compound & case & theory & remark & C_Q(¹⁷O) [MHz] & asymmetry parameter η of the electric field gradient tensor \\
\hline
amorphous InGaZnO$_{4}$ cooled from the melt at 270 K/ps & O atom (bonded to 2 Ga and 1 Zn; 3.72 Å from the defect) at an O vacancy (charge +2; the missing O was bonded to 1 Ga and 2 Zn; nearest metals Zn at 2.2 Å, Zn at 2.4 Å, Ga at 2.5 Å, Ga at 2.7 Å and Ga at 2.7 Å) & r2SCAN meta-GGA & such values missed their lab check; a learned potential made the glass; includes a lasting rearrangement of the glass & 4.50 & 0.52 \\